Computed values

Task: estimate the PBEsol ΔSCF on r2SCAN+rVV10 geometries result for a surface Hf atom (bonded to 5 O and N, and to As of the adsorbate; 1.3 Å below the adsorbate-free surface's top heavy atom) beside intact adsorbed AsH3 on aminated m-HfO2(001) with 3.8 bridging NH2/nm² and 3.8 bridging OH/nm² (coverage 0.95 × 10¹⁴ cm⁻²) (remark: its lab check passed, but had no case like this; the surface is metastable, as it has a lower form; less sure for a transition metal in a compound).
Answer: XPS chemical shift of Hf 4f7/2 from the substrate component -0.21 eV